{"compound": "cubic AlAu2Ce", "space_group": "Fm-3m, No. 225", "system": "constrained to the CeAu2In lattice", "method": "TASK", "remark": "doubtful", "average electron speed at the Fermi level [10⁵ m/s]": 3.737}
{"compound": "trigonal BaCa2Sb2", "space_group": "P-3m1, No. 164", "method": "DFT (r2SCAN)", "density [g/cm3]": 3.902, "mean NN distance [angstrom]": 3.247, "a-axis lattice constant [angstrom]": 5.195, "unit-cell parameter c [angstrom]": 8.395, "average Sb-site bond length (4 nearest neighbors) [angstrom]": 3.167}